{"compound": "ordered WGe0.8Si1.2", "space_group": "No. 107", "method": "r2SCAN", "formation energy [eV per atom]": -0.11}